formula, space group, case, method, remark, result
bare (110)-oriented Mo, -, "band of the antisymmetric deformation of CH3 bonded to three Mo (the higher in wavenumber of 2 such; one mode per cell) at the reacting site after the step AlMe2(OiPr) → AlMe(OiPr)* + Me*, cell area 1.1 nm²", r2SCAN+rVV10, such values missed their lab check in r2SCAN+rVV10; the product may have lower forms, ω_harm 1346 cm⁻¹; harmonic frequency ω of the deuterated analog (D for H) 975 cm⁻¹
Ir(CH2CH)(acac) adsorbed on Ir(100), -, acac: acetylacetonate, RPBE//rev-vdW-DF2, the same calculation in rev-vdW-DF2 missed its lab check, "formation energy ΔEf with respect to solid iridium and gaseous CH4, H2O and H2 8.70 eV"
"α-quartz SiO2(10-10) with 7.6 vicinal silanols per nm², after replacing 5.3 OH per nm² by Cl", -, "reaction OH(surface) + 1/2 Cl2(g) → Cl(surface) + 1/2 O2(g) + 1/2 H2(g), 1.31 nm² cell", RPBE//r2SCAN+rVV10, not checked against measurements, mean reaction energy between zero coverage and this coverage 1.94 eV
clean AlN(10-10) surface, -, "N atom (bonded to 2 C and Si, and to Al of the surface) of intact adsorbed SiH3(NiPr2), surface coverage 1.08 nm⁻²", PBEsol ΔSCF on r2SCAN+rVV10 geometries, "its lab check passed, but had no case like this; at best metastable, as a reacted form is lower", BE(N 1s) relative to E_vac of the surface prior to adsorption (single-line experimental calibration) 404.90 eV; XPS chemical shift of N 1s from the substrate component 3.55 eV
monoclinic ZrO2, -, "pair made of a carbon atom occupying an oxygen lattice site and a titanium atom occupying a zirconium lattice site, charge state +4, 3-fold coordinated O site, C1 symmetry", HSE06 at r2SCAN's lattice, the structure may be metastable in r2SCAN, average C–O bond length over 2 bonds to the defect C 1.274 Å
pristine (001) facet of m-HfO2, -, "C atom (bonded to 2 F and C) of intact adsorbed hexafluorobutadiene, surface coverage 0.95 nm⁻²", r2SCAN ΔSCF on r2SCAN+rVV10 geometries, "its lab check passed, but had no case like this; the surface is metastable, as it has a lower form; at best metastable, as a reacted form is lower; a bond of the surface opens", BE(C 1s) relative to E_vac of the surface prior to adsorption (single-line experimental calibration) 295.42 eV
c-BN, -, "silicon atom occupying a boron lattice site, net spin moment: 0 μB for charge +1, 1 μB for charge 0", HSE06, one charge is never the lowest (negative U); depends on the cell's size; such values missed their lab check, full width at half maximum of the emission band at 0 K for hole capture at charge 0 0.47 eV
4H-SiC, P6_3mc, "manganese atom occupying a silicon lattice site, -2 charge state with 5 unpaired electrons, at the Si k site of the 4H polytype", PBEsol (partly with r2SCAN force constants) + T-matrix, not checked against measurements; the defect's scattering is probably a little low; a charged defect's resonance can depend on the cell's size; leaves out scattering by the defect's spin or reorientation, "ν_res, lowest resonant scattering frequency of phonons, sharp or broad, from phase shifts 5.4 THz"
amorphous InGaZnO4 quenched at 3 K/ps, -, "In atom (bonded to 4 O and 1 H; to 5 O without the defect; 1.93 Å from the defect) at an O vacancy with one H 2.2 Å away (charge -1; as H on metal; the missing O was bonded to 1 In, 1 Ga and 2 Zn; the metals nearest to the vacant site are Ga at 1.7 Å, Zn at 1.8 Å, Zn at 2.3 Å, In at 2.4 Å and Zn at 2.9 Å)", r2SCAN, "not checked against measurements; a learned potential made the glass; metals trap two of the electrons, and in HSE06 such forms are almost never as stable as charge +1; without the cell's charged background, about 0.2 eV higher per unit of positive charge; with the core hole its sign may differ", "In 1s binding energy shift without final-state effects, relative to the In average in the defect-free film 0.11 eV; In 1s binding energy shift in the initial-state approximation, relative to the same atom without the defect 0.35 eV"
an N dangling bond (backed by three Ga) with added OH near the interface of Si3N4 on the polar faces of GaN, -, "1.0 Å into the GaN from interface 2, the N face, (000-1), of GaN against Si3N4", r2SCAN, "one site in one model; the site was built around H, so may be tight; a lower structure may be missing; a nearby site is lower; a lower state of another sort isn't counted; its depth differs with its charge; not checked against measurements", "reaction energy for passivation exchanging atoms with gas-phase O2 and H2, Fermi level at mid-gap of GaN, exothermic negative -1.27 eV; reaction energy for defect + H2O → passivated defect + 1/2 H2 (negative if exothermic), Fermi level at midgap of GaN 1.21 eV"
luzonite Ga3AlAs4, -, "palladium interstitial, chemically ordered alloy, elemental reservoirs (Δμi = 0 for all species)", r2SCAN with HSE06 band edges, a lower state may be missing; not checked against measurements, ΔHf (EF = E_VBM + Eg/2) 1.19 eV; preferred defect charge q with the electron chemical potential at mid-gap 0.00 e
tausonite (SrTiO3), -, lithium interstitial, HSE06, a lower state may be missing; this method missed its lab check, highest stable charge state 1 e; lowest stable net charge 0.00 e
"amorphous multicomponent oxide with In, Ga and Zn cations in a mole ratio of 2:1:2", -, "Ga atom (bonded to 4 O; 3.50 Å from the defect) at interstitial H (charge -1; as a hydroxyl; nearest metals Zn at 2.3 Å, Zn at 2.4 Å, In at 2.4 Å, Zn at 2.5 Å and Ga at 3.3 Å)", HSE06 on r2SCAN geometries, "such values missed their lab check; a learned potential made the glass; it may ionize in a larger cell; metals trap two of the electrons, and in HSE06 such forms are almost never as stable as charge +1", ⁷¹Ga NMR quadrupolar coupling parameter C_Q -11.5 MHz
tetragonal TaP, I4_1md, "freestanding (001) thin film (t = 0.57 nm), asymmetric slab of 4 atomic layers, ordered N adlayer (9 atoms/nm²) on the Ta-terminated top surface, 300 K, transport along the higher-conductivity in-plane <100> direction", PBEsol on rescaled r2SCAN geometries, not checked against measurements, conductance per unit width in the ballistic limit (Fermi energy shifted by -0.2 eV) 7.35 G₀/nm; conductance per unit width in the ballistic limit (Fermi energy shifted by -0.1 eV) 8.86 G₀/nm; conductance per unit width in the ballistic limit (Fermi energy shifted by +0.1 eV) 5.18 G₀/nm; conductance per unit width in the ballistic limit (Fermi energy shifted by +0.2 eV) 4.38 G₀/nm
cubic Mo3Al, Pm-3n, "manganese atom occupying a molybdenum lattice site, chemical-potential range limited by precipitation of the pure elements or by vacancies forming spontaneously, without other compounds as competing phases", optB86b-vdW on r2SCAN geometries, not checked against measurements, "defect formation energy of dissolved Mn, Mo-rich chemical potentials, bulk Mn reference 0.58 eV; defect formation energy of dissolved Mn, Al-rich chemical potentials, bulk Mn reference 0.28 eV"
Hf adatom on free-standing 1L 1H-TaS2 with one top-face S atom exchanged for O, -, TS for passing through the sheet, rev-vdW-DF2, -, height relative to the layer mid-plane (negative below) -1.15 Å; q_Bader(Hf) 1.93 e; Hirshfeld magnetic moment of Hf 0.00 μB; total magnetization 0.0 μB; shortest Hf–O distance d_min 2.00 Å; shortest Hf–S distance d_min 2.29 Å
amorphous In-Ga-Zn oxide (In:Ga:Zn = 1:3:6), -, "Zn atom (bonded to 4 O; 3.04 Å from the defect) at interstitial H (charge +1; as a hydroxyl; nearest metals Ga at 2.5 Å, Zn at 2.6 Å, In at 3.0 Å, Zn at 3.0 Å and Zn at 3.1 Å)", r2SCAN, such values missed their lab check; a learned potential made the glass, ⁶⁷Zn quadrupolar coupling constant C_Q -24.0 MHz; quadrupolar asymmetry 0.21
rocksalt TaC, Fm-3m, "vacancy-assisted diffusion of substitutional copper on tantalum sites, path: the lowest for long-range travel", PBEsol, not checked against measurements, activation barrier for hopping 4.22 eV
otherwise H-saturated Si(110) surface, -, "band of the umbrella of SiH3 bonded to Si (mixed with the umbrella of SiH3 bonded to Ge; one mode per cell) at the reacting site after the step Si2H6(g) → SiH3* + SiH3* (at two bonded surface atoms (bare Si and bare Ge)), cell area 1.3 nm²", r2SCAN+rVV10, not checked against measurements; the product may have lower forms, IR intensity per cell with the field normal to the surface 160 km/mol
cubic zinc-blende AlN with 12.5% of the cations substituted by Zn and 4.17% by W, -, "relaxed lattice parameters and positions (zero stress), one Al40Zn6W2N48 SQS, no configurational averaging", r2SCAN+rVV10, -, average volume per cation 21.47 Å3
the reaction CH3CH(CH2)CH3* → CH3C(CH2)CH3* + H* on Al-terminated D023-ZrAl3(110), -, -, RPBE//rev-vdW-DF2, -, forward activation barrier from the adsorbed reactant 1.18 eV
"rearranged form of fluorinated α-Al2O3(1-102), with terminal F and bridging F, after adsorbing 6.6 HF per nm²", -, "removal of one surface atom as AlF3(g), 1.22 nm² surface cell", r2SCAN+rVV10, "not checked against measurements; a rebuilt layer, which a real surface needn't reach; an upper bound", "removal energy at the easiest site found, with any ligands taken from the surface 3.10 eV"
Al-substituted perovskite BaZrO3 (1 Al_Zr + 1 H_i per 8 f.u.), -, "most stable of the arrangements considered, mechanically free, symmetry Pm", HSE06 on r2SCAN+rVV10 geometries, not checked against measurements; its symmetry isn't settled, calculated VBM–CBM gap 4.6 eV
reaction Ni(Me-amd)2* → Ni(Me-amd)* + Me-amd* on Al/Ni-terminated NiAl(110) precovered with 5.5 C2H5 per nm², -, "1.64 nm² cell, Me-amd: N,N'-dimethylacetamidinate", RPBE//rev-vdW-DF2, "the barrier may be far too high, as the path may not begin at the reactant's lowest pose; counts from the reactant's rearranged layer; the top may be too high, as its layer is in a higher form than the reactant's; the search may have missed a lower arrangement of the layer; the barrier may be far too high, as the top wasn't joined to the reactant; getting through the layer probably has a higher barrier; no saddle, as the path falls straight to the products", "apparent activation energy along the proposed path, relative to the reactant in the gas phase 4.64 eV"